Computed values

compound & case & theory & remark & result \\
\hline
a-In–Ga–Zn–O with cation ratio In:Ga:Zn = 5:1:3 & O atom (bonded to 1 In and 2 Zn; to 2 In and 2 Zn without the defect; 3.71 Å from the defect) at an O vacancy holding two H (charge +2; as one H on metal and a hydroxyl; the missing O was bonded to 2 In and 1 Zn; nearest metals In at 2.0 Å, In at 2.1 Å, Zn at 2.3 Å, In at 3.2 Å and Zn at 3.3 Å) & r2SCAN & not checked against measurements; a learned potential made the glass; without the cell's charged background, about 0.2 eV higher per unit of positive charge; with the core hole its sign may differ & initial-state O 1s core-level shift (CLS) from the mean O binding energy in the defect-free film 0.08 eV; O 1s binding energy shift in the initial-state approximation, relative to the same atom without the defect -0.13 eV \\
amorphous In-Ga-Zn oxide (In:Ga:Zn = 1:3:6) & O atom (bonded to 1 Ga and 2 Zn; 3.85 Å from the defect) at an O vacancy holding one H (charge -1; as H on metal; the missing O was bonded to 1 Ga and 3 Zn; nearest metals Zn at 1.4 Å, Zn at 1.4 Å, Zn at 1.6 Å, Zn at 3.4 Å and Zn at 3.4 Å) & r2SCAN & not checked against measurements; a learned potential made the glass; metals trap two of the electrons, and in HSE06 such forms are almost never as stable as charge +1; without the cell's charged background, about 0.2 eV higher per unit of positive charge; with the core hole its sign may differ & initial-state O 1s core-level shift (CLS) from the mean O binding energy in the defect-free film 0.10 eV; O 1s binding energy shift in the initial-state approximation, relative to the same atom without the defect -0.10 eV \\
a-InGaZnO$_4$ obtained at a quenching rate of 3 K ps⁻¹ & O atom (bonded to 1 Ga and 2 Zn; to 1 In, 1 Ga and 2 Zn without the defect; 3.84 Å from the defect) at interstitial H (charge -1; as a hydroxyl; nearest metals Ga at 2.3 Å, Ga at 2.5 Å, In at 2.7 Å, In at 2.9 Å and Ga at 2.9 Å) & r2SCAN & not checked against measurements; a learned potential made the glass; it may ionize in a larger cell; metals trap two of the electrons, and in HSE06 such forms are almost never as stable as charge +1; includes a lasting rearrangement of the glass; without the cell's charged background, about 0.2 eV higher per unit of positive charge; with the core hole its sign may differ & initial-state O 1s core-level shift (CLS) from the mean O binding energy in the defect-free film -0.33 eV; O 1s binding energy shift in the initial-state approximation, relative to the same atom without the defect -0.60 eV \\
amorphous oxide of Ga and Zn in the atomic ratio 2:1 & O atom (bonded to 3 Ga; 3.27 Å from the defect) at an O vacancy holding two H (charge 0; as two H on metals; the missing O was bonded to 3 Ga; nearest metals Ga at 1.6 Å, Ga at 2.2 Å, Ga at 3.1 Å, Zn at 3.2 Å and Ga at 3.3 Å) & r2SCAN & not checked against measurements; a learned potential made the glass; with the core hole its sign may differ & initial-state O 1s core-level shift (CLS) from the mean O binding energy in the defect-free film 0.10 eV; O 1s binding energy shift in the initial-state approximation, relative to the same atom without the defect 0.33 eV \\
amorphous In-Ga-Zn oxide (In:Ga:Zn = 10:1:1) & O atom (bonded to 4 In; 3.68 Å from the defect) at interstitial H (charge -1; as a hydroxyl; nearest metals In at 2.6 Å, Ga at 2.7 Å, In at 2.7 Å, In at 2.7 Å and In at 2.8 Å) & r2SCAN & not checked against measurements; a learned potential made the glass; it may ionize in a larger cell; metals trap two of the electrons, and in HSE06 such forms are almost never as stable as charge +1; without the cell's charged background, about 0.2 eV higher per unit of positive charge; with the core hole its sign may differ & initial-state O 1s core-level shift (CLS) from the mean O binding energy in the defect-free film 0.15 eV; O 1s binding energy shift in the initial-state approximation, relative to the same atom without the defect 0.06 eV \\
a-In–Ga–Zn–O with cation ratio In:Ga:Zn = 1:4:1 & O atom (bonded to 1 In and 2 Ga; 3.46 Å from the defect) at interstitial H (charge -1; as H on metal; nearest metals Zn at 1.6 Å, Ga at 1.8 Å, Ga at 2.7 Å, Ga at 3.4 Å and Ga at 3.4 Å) & r2SCAN & not checked against measurements; a learned potential made the glass; usually not the lowest form at this charge; without the cell's charged background, about 0.2 eV higher per unit of positive charge; with the core hole its sign may differ & initial-state O 1s core-level shift (CLS) from the mean O binding energy in the defect-free film 0.12 eV; O 1s binding energy shift in the initial-state approximation, relative to the same atom without the defect -0.13 eV \\
amorphous oxide of In and Ga in the atomic ratio 3:1 & O atom (bonded to 4 In; 3.07 Å from the defect) at an O vacancy holding one H (charge +1; as H on metal; the missing O was bonded to 3 In; nearest metals In at 2.0 Å, In at 2.1 Å, In at 2.2 Å, In at 3.7 Å and In at 3.7 Å) & r2SCAN & not checked against measurements; a learned potential made the glass; without the cell's charged background, about 0.2 eV higher per unit of positive charge; with the core hole its sign may differ & initial-state O 1s core-level shift (CLS) from the mean O binding energy in the defect-free film 0.34 eV; O 1s binding energy shift in the initial-state approximation, relative to the same atom without the defect 0.23 eV \\
a-In–Ga–Zn–O with cation ratio In:Ga:Zn = 4:1:1 & O vacancy holding one H (charge +1) & r2SCAN & not checked against measurements; a learned potential made the glass; without the cell's charged background, about 0.2 eV higher per unit of positive charge; with the core hole its sign may differ; some sites include a lasting rearrangement of the glass & initial-state O 1s binding energy shift (averaged over O atoms within 4 Å of the defect, relative to the same atoms in the defect-free structure, mean of 12 sites) 0.16 eV; initial-state O 1s core-electron binding energy shift (ΔCEBE) from the same atoms in the defect-free host, averaged over O within 4 Å of the defect, minimum of 12 sites sampled 0.00 eV; highest of 12 per-site averages of the initial-state O 1s XPS binding energy shift for oxygen within 4 Å of the defect, with respect to the same atoms in its absence 0.27 eV \\
a-In–Ga–Zn–O with cation ratio In:Ga:Zn = 2:2:1 & O atom (bonded to 1 In, 1 Ga and 2 Zn; 2.98 Å from the defect) at interstitial H (charge -1; as a hydroxyl; nearest metals In at 2.5 Å, In at 2.7 Å, Ga at 2.8 Å, In at 2.8 Å and In at 2.9 Å) & r2SCAN & not checked against measurements; a learned potential made the glass; metals trap two of the electrons, and in HSE06 such forms are almost never as stable as charge +1; without the cell's charged background, about 0.2 eV higher per unit of positive charge; with the core hole its sign may differ & initial-state O 1s core-level shift (CLS) from the mean O binding energy in the defect-free film 0.54 eV; O 1s binding energy shift in the initial-state approximation, relative to the same atom without the defect 0.25 eV \\
a-In–Ga–Zn–O with cation ratio In:Ga:Zn = 1:1:4 & O atom (bonded to 3 In and 1 Ga; 3.94 Å from the defect) at interstitial H (charge +1; as a hydroxyl; nearest metals Ga at 2.5 Å, Zn at 2.5 Å, Zn at 2.6 Å, Zn at 2.7 Å and In at 2.8 Å) & r2SCAN & not checked against measurements; a learned potential made the glass; without the cell's charged background, about 0.2 eV higher per unit of positive charge; with the core hole its sign may differ & initial-state O 1s core-level shift (CLS) from the mean O binding energy in the defect-free film 0.35 eV; O 1s binding energy shift in the initial-state approximation, relative to the same atom without the defect 0.23 eV \\
amorphous oxide of In and Zn in the atomic ratio 1:1 & O atom (neighbours Zn at 2.00 Å (which has 4 O), Zn at 2.03 Å (4 O), Zn at 2.07 Å (4 O), In at 2.21 Å (6 O); 3.42 Å from the defect) at an O vacancy holding one H (charge +1; as H on metal; the missing O was bonded to 1 In and 3 Zn; nearest metals Zn at 1.9 Å, In at 1.9 Å, Zn at 2.1 Å, Zn at 2.6 Å and Zn at 3.3 Å) & r2SCAN & not checked against measurements; a learned potential made the glass; without the cell's charged background, about 0.2 eV higher per unit of positive charge; with the core hole its sign may differ & initial-state O 1s core-level shift (CLS) from the mean O binding energy in the defect-free film 0.21 eV; O 1s binding energy shift in the initial-state approximation, relative to the same atom without the defect 0.73 eV \\
amorphous In-Ga-Zn oxide (In:Ga:Zn = 1:2:1) & O atom (bonded to 1 In and 2 Ga; 3.09 Å from the defect) at an O vacancy (charge 0; the missing O was bonded to 2 Ga and 1 Zn; nearest metals Ga at 1.5 Å, Ga at 1.6 Å, Zn at 2.1 Å, Zn at 3.4 Å and Ga at 3.5 Å) & r2SCAN & not checked against measurements; a learned potential made the glass; with the core hole its sign may differ & initial-state O 1s core-level shift (CLS) from the mean O binding energy in the defect-free film -0.12 eV; O 1s binding energy shift in the initial-state approximation, relative to the same atom without the defect -0.09 eV \\